First-principles data

Calculations on an O atom (neighbours Zn at 1.84 Å (which has 3 O), Zn at 1.97 Å (5 O), In at 2.08 Å (5 O); 2.98 Å from the defect) at an O vacancy holding one H (charge +1; as H on metal; the missing O was bonded to 2 In, 1 Ga and 1 Zn; nearest metals Ga at 1.7 Å, In at 2.4 Å, Zn at 2.6 Å, In at 2.8 Å and Zn at 3.2 Å) in amorphous form of InGaZnO₄ with r²SCAN (remark: such values missed their lab check; a learned potential made the glass; the sign means little, as η is near 1) yield a ¹⁷O NMR quadrupolar coupling parameter C_Q of 4.03 MHz and an EFG tensor asymmetry of 0.88.